{"formula": "InMnP", "sg": "P4/nmm", "xc": "HSE06 hybrid DFT", "density of states within about 0.2 eV of the Fermi level [states/eV per atom]": 0.497}
{"formula": "HfO6SnTi", "sg": "P312", "xc": "DFT (PBEsol)", "remark": "without LO-TO splitting", "top optical phonon [cm-1]": 709}
{"formula": "CdO", "sg": "F-43m", "xc": "r2SCAN meta-GGA", "mean lattice thermal conductivity at 300 K [W/(m K)]": 15.93, "mean lattice thermal conductivity at 300 K with a single isotope of each element [W/(m K)]": 16.50}
{"formula": "moganite (silicon(IV) oxide)", "case": "(100) biaxial strain, ε = -1.5%", "xc": "r2SCAN meta-GGA", "static permittivity": 4.5, "expt.": "unstrained SiO2 (amorphous, quartz glass): static permittivity 3.8"}
{"formula": "Ga4NAs3", "sg": "Amm2", "xc": "GFN1-xTB (tight binding)", "volume [Å³/atom]": 21.1}
{"formula": "AuCa2", "sg": "Cmce", "xc": "DFT-LDA", "density of states within about 0.2 eV of the Fermi level [states/eV per atom]": 0.802}
{"formula": "C3Ge2Si3", "sg": "Pm", "xc": "HSE06 hybrid DFT", "energy of formation [eV/atom]": 0.30}
{"formula": "B1 scandium(III) nitride", "case": "+3% uniaxial strain parallel to [111]", "xc": "HSEsol", "calculated band gap [eV]": 0.71, "expt.": "unstrained ScN (Fm-3m): band gap 0.9 eV"}
{"formula": "Cr3VW2", "sg": "Amm2", "xc": "DFT (PBEsol)", "energy of formation [eV/atom]": -0.01}
{"formula": "fluorite-type nickel disilicide", "case": "+2.25% biaxial (110) strain at constant perpendicular cell length", "xc": "TPSS", "density of states within about 0.2 eV of the Fermi level [states/eV per atom]": 0.316, "mean Fermi velocity [10⁵ m/s]": 6.635, "energy relative to the unstrained cell [meV/atom]": 13.14, "mean in-plane stress, positive in tension [GPa]": 6.945}
{"formula": "ScTa2Zn6", "sg": "P6/mmm", "xc": "r2SCAN meta-GGA", "density of states within about 0.2 eV of the Fermi level [states/eV per atom]": 0.540}
{"formula": "AgBaLaS3", "sg": "Cmcm", "case": "under uniaxial strain of +3% in the [001] direction, other dimensions fixed", "xc": "vdW-DF-C09", "calculated band gap [eV]": 1.74}
{"formula": "AgNiPtZn", "sg": "I-4m2", "xc": "PET-OMat-S (machine-learned potential)", "remark": "without LO-TO splitting", "top optical phonon [cm-1]": 206}
{"formula": "Ba2SnGe", "sg": "Amm2", "case": "+1.5% biaxial strain in the (001) plane", "xc": "r2SCAN meta-GGA", "density of states within about 0.2 eV of the Fermi level [states/eV per atom]": 0.286, "mean Fermi velocity [10⁵ m/s]": 3.199, "energy relative to the unstrained cell [meV/atom]": 3.163, "mean in-plane stress, positive in tension [GPa]": 0.963}
{"formula": "AgCa2GaTe4", "sg": "I-42m", "xc": "r2SCAN meta-GGA", "hole mass (harmonic mean over directions) [m_e]": 2.329}
{"formula": "Nb2WMo9", "sg": "Immm", "xc": "AM05", "remark": "doubtful: it includes the strain energy of another functional's geometry", "energy of mixing from NbMo3 and WMo3 in the Immm structure [meV/atom]": -3.724}
{"formula": "Ni3Ti2", "sg": "C2/m", "case": "with the lattice vectors of Ti2Pt3", "xc": "DFT (PBEsol)", "density of states within about 0.2 eV of the Fermi level [states/eV per atom]": 1.143}
{"formula": "YPt2Ga3", "sg": "P6/mmm", "xc": "MS0", "density of states within about 0.2 eV of the Fermi level [states/eV per atom]": 0.346}
{"formula": "Ca3S5SeZn3", "sg": "P3m1", "xc": "DFT (PBEsol)", "lowest optical phonon at the zone centre (negative if imaginary) [cm⁻¹]": -29.52, "mean electronic relative permittivity": 5.135, "long-wavelength refractive index (mean over directions)": 2.266, "birefringence (extraordinary less ordinary index)": -0.122}
{"formula": "iodine(III) fluoride (IF3)", "sg": "Cmc2_1", "xc": "HSE06+D3(BJ)", "remark": "doubtful: the cell's symmetry or starting geometry may have kept it from a lower structure", "lowest optical phonon at the zone centre (negative if imaginary) [cm⁻¹]": 35.73}
{"formula": "MgS2Zn", "sg": "I-42d", "case": "under uniaxial strain of +3% in the [110] direction, other dimensions fixed", "xc": "HSE06 hybrid DFT", "remark": "without LO-TO splitting", "top optical phonon [cm-1]": 334}
{"formula": "Mo3Nb2Ti", "sg": "P4/mmm", "xc": "WC", "density of states within about 0.2 eV of the Fermi level [states/eV per atom]": 1.107}
{"formula": "silver plumbite (Ag2PbO2)", "sg": "C2/c", "xc": "DFT (PBEsol)", "mean distance from Pb to its 4 nearest neighbours [Å]": 2.337}
{"formula": "Be3Fe", "sg": "P4/mmm", "case": "-1.6% uniaxial strain parallel to [110]", "xc": "WC", "remark": "not the ground state", "net moment [μB/atom]": 0.00}
{"formula": "F6MgV2", "sg": "C2/m", "xc": "HISS", "remark": "not the ground state", "largest spin moment on one atom [μB]": 2.455}
{"formula": "AuClINa", "sg": "R3m", "xc": "DFT (PBEsol)", "density [g/cm³]": 4.636, "mean distance to the nearest neighbour [Å]": 2.479, "lattice constant a [Å]": 4.535, "lattice constant c [Å]": 23.06, "mean distance from the Na site to its 6 nearest neighbours [Å]": 3.008}
{"formula": "AuCa2NPt", "sg": "P4/mmm", "case": "with the lattice vectors of Ca2NiAuN", "xc": "BLYP", "density of states within about 0.2 eV of the Fermi level [states/eV per atom]": 0.335}
{"formula": "cassiterite (tin(IV) oxide)", "case": "(100) biaxial strain, ε = +0.75%", "xc": "HSE06 hybrid DFT", "calculated smallest direct gap [eV]": 2.836, "energy relative to the unstrained cell [meV/atom]": 1.272, "mean in-plane stress, positive in tension [GPa]": 2.248, "expt.": "SnO2 (P42/mnm): band gap 3.6 eV (n-type)"}
{"formula": "Co3Si2Zr", "sg": "P6/mmm", "xc": "PET-OMat-S (machine-learned potential)", "remark": "without LO-TO splitting", "top optical phonon [cm-1]": 475}
{"formula": "Sc2InYN4", "sg": "Cmmm", "xc": "r2SCAN meta-GGA", "shear modulus (Hill average) [GPa]": 122.1, "Young's modulus (Hill average) [GPa]": 302.1, "Poisson's ratio (Hill average)": 0.238, "longitudinal speed of sound in a polycrystal [km/s]": 7.851, "transverse speed of sound in a polycrystal [km/s]": 4.606}
{"formula": "Ag2Au3Sn", "sg": "R32", "case": "with the lattice vectors of Au3In2Sn", "xc": "r2SCAN meta-GGA", "mean distance to the nearest neighbour [Å]": 2.854, "mean distance from the Ag site to its 6 nearest neighbours [Å]": 2.835}
{"formula": "Ti8FeRuPd2", "sg": "I4/mmm", "xc": "DFT-LDA", "remark": "doubtful: it includes the strain energy of another functional's geometry", "energy of formation [eV/atom]": -0.43}